Calculations on a bismuth tellurobromide/platinum diselenide heterobilayer with HSE06 with a spin-orbit shift yield a theoretical lower sheet's gap of 1.741 eV and a theoretical upper sheet's gap of 1.226 eV. With r2SCAN meta-GGA, we obtain for La2IrPdCu (P4/nmm) a field gradient Vzz (Ir) of 9.59 ×10²¹ V/m², a field gradient's asymmetry (Ir) of 0.00, a quadrupole coupling size (Ir) of 189 MHz and a highest NQR line (Ir) of 94.6 MHz. With r2SCAN with spin–orbit coupling, we obtain for CaMgTe2 (R-3m) a undoped Seebeck coefficient (a, 900 K) of -263 μV/K. With r2SCAN+U, we obtain for Cs4Ni3O6 (P-1) a magnetisation of 0.089 T.